Simulation summary

| Compound | Symmetry | System | Method | Remark | Specific surface energy [J m-2] | expt. |
|---|---|---|---|---|---|---|
| OsIr2(0001) | P-3m1, #164 | - | r²SCAN+rVV10 | - | 2.8 | - |
| ZrIrPt2(111) | P4/mmm, #123 | - | PBEsol | - | 2.4 | - |
| Cs7Sc15S18(0001) | R-3, #148 | - | r²SCAN+rVV10 | - | 0.1 | - |
| Zn3AsTe2(11-20) | P63mc, #186 | - | r²SCAN+rVV10 | - | 0.4 | - |
| Tl2Ba5Mn5(SO4)12 | P1 | (11-1) surface | r²SCAN+U | may be polar | 0.5 | - |
| Sc3ReC4(100) | Immm, #71 | - | r²SCAN | - | 2.4 | - |
| LaScO3(21-30) | P63/mmc, #194 | - | r²SCAN | - | 0.8 | - |
| Co4Sc3Cr2V3O16 | P21 | (11-1) surface | r²SCAN | may be polar | 1.6 | - |
| Ti6Ru6OsAl | R-3m | (10-10) surface | r²SCAN | - | 3.0 | - |
| NaWS4(001) | P1, #1 | - | r²SCAN+rVV10 | - | 0.1 | - |
| LaCuOTe(102) | P4/nmm, #129 | - | r²SCAN | - | 0.5 | - |
| Zr2B2C | R-3m | (01-15) surface | r²SCAN | - | 2.3 | - |
| ThOs2P2(110) | C2/c, #15 | - | r²SCAN | - | 1.3 | - |
| SrTa2O6(100) | Fm-3m, #225 | - | r²SCAN | may be polar | 1.7 | - |
| Ta3VN4(40-41) | P-6m2, #187 | - | r²SCAN | - | 3.1 | - |
| Sc2GeSe(010) | Cmcm, #63 | - | r²SCAN | - | 0.4 | - |
| Ac3GeS2 | Immm | (010) surface | r²SCAN | - | 0.6 | - |
| MgAl2O4(112) | I41/amd, #141 | - | r²SCAN | - | 1.9 | MgAl2O4 (spinel, Fd-3m): mean surface energy 1.8 J/m² (surface enthalpy, derived indirectly, oxide melt solution calorimetry) |
| Sr8Zn4Ta3SbO20F4(10-1) | P1, #1 | - | r²SCAN+rVV10 | - | 1.2 | - |
| ordered ZnTe0.2S0.8(100) | I-4, #82 | - | r²SCAN | - | 0.6 | - |
| Mg2NiN2(11-20) | R-3m, #166 | - | r²SCAN+rVV10 | - | 1.3 | - |
| TaGaSi | Cmcm | (101) surface | r²SCAN | - | 1.7 | - |
| Ta2C | P63mc | (0001) surface | r²SCAN | - | 2.9 | - |
| Tl3PO4(11-20) | P63, #173 | - | r²SCAN+rVV10 | - | 0.3 | - |
| Ni3GaGe2Si3(010) | Imm2, #44 | non-spin-polarized | r²SCAN | - | 1.1 | - |
| Sr3SnTe4(421) | Cmmm, #65 | - | r²SCAN | - | 0.4 | - |
| TiSbTe(201) | P4/nmm, #129 | - | r²SCAN | - | 0.1 | - |
| LiIrSi2O6 | C2/c | (100) surface | r²SCAN | - | 2.3 | - |
| PdGe2 | Pa-3 | (110) surface | r²SCAN+rVV10 | - | 0.7 | - |
| Pb4Pt3Sn5O24(100) | P2, #3 | - | r²SCAN+rVV10 | - | 1.6 | - |
| BaMgSn(001) | P4/nmm, #129 | - | r²SCAN | - | 0.3 | - |
| ordered Mg0.25Cd0.75Te(331) | P-43m, #215 | - | r²SCAN+rVV10 | - | 0.5 | - |